Computed values

At the r2SCAN+rVV10 level, H_i in Cs5Bi4 (C2/m) shows a binding energy of an extra hydrogen atom to the host lattice of -0.20 eV, a V(host + one H atom) − V(host) of 14.6 Å^3 and a net spin moment change of the simulation cell after inserting one hydrogen atom of 0.65 μ_B.
At the r²SCAN level, H_i in C49-titanium disilicide shows a binding energy of an extra hydrogen atom to the host lattice of -1.15 eV, a V(host + one H atom) − V(host) of 4.0 Å^3 and a net spin moment change of the simulation cell after inserting one hydrogen atom of 0.00 μ_B.